First-principles data

Crystal & Symmetry & Theory & 300 K effective moment of the f-block ion in the free-ion limit [μ_B] \\
\hline
CeHSe & #109 & the free ion's multiplets & 2.6 \\
EuHfF7 & #4 & the free ion's multiplets & 3.1 \\